First-principles data

[transition-state theory on optB88-vdW//r2SCAN+rVV10] amorphous SiO₂ surface bearing 4.1 OH groups per nm², reaction O-[C4H12NSi]* + Hf(NEtMe)4 → O-Hf(NEtMe)3* + [C4H12NSi]NEtMe (Hf(NEtMe)4 = tetrakis(ethylmethylamido)hafnium) at a full inhibitor layer of bis(dimethylamino)dimethylsilane (bound by SiMe2(NMe2)2 + H* → SiC4H12N* + C2H7N; 2.1 per nm²), in-plane cell area 1.45 nm², pressure of the gas 10 Pa (remark: not checked against measurements; an unconfirmed saddle; one patch of a glass that a learned potential made; the separated products may be too high; the slab has a lower form; with estimated vibrations): log10(net TOF / s⁻¹) at 150 °C, without competing reactions = -23.6, log10(net TOF / s⁻¹) at 250 °C, without competing reactions = -20.6, log10(net TOF / s⁻¹) at 350 °C, without competing reactions = -18.5